First-principles data

crystal & case & functional & remark & q$_{IAO}$(C) in the ground state [e] \\
\hline
SiO$_2$/4H-SiC (polar faces) & C atom (bonded to 1 O at 1.49 Å and 3 Si at 1.86 to 1.95 Å; 0.7 Å into the 4H-SiC from the interface at the C face (000-1) of 4H-SiC) in a stack & hybrid DFT (HSE06) & one small model of the interface & -0.57 \\